Calculated properties

| compound | symmetry | case | method | remark | result |
|---|---|---|---|---|---|
| Bi$_2$Se$_2$Te | - | I substituting for Se (6-fold site) in a sheet, 1 of 14 replaced | r2SCAN-L | doubtful | work function 3.99 eV |
| PdScP | P31m | Pt substituting for Pd, 1 of 9 replaced | r2SCAN+SOC | doubtful: the average over energy may be far from the value at the Fermi level itself, and can even change the other way | density of states within about 0.4 eV of the Fermi level 0.212 states/eV per atom |
| sodium rhodium fluoride (NaRhF6) | Fm-3m, No. 225 | - | DFT (PBEsol) | without LO-TO splitting | highest zone-center phonon 646 cm⁻¹ |
| (10$\bar{1}$0)-oriented AlIrLu surface | P$\bar{6}$2m | thickness t = 17.9 Å | r2SCAN+SOC | - | density of states within about 0.2 eV of the Fermi level 0.614 states/eV per atom |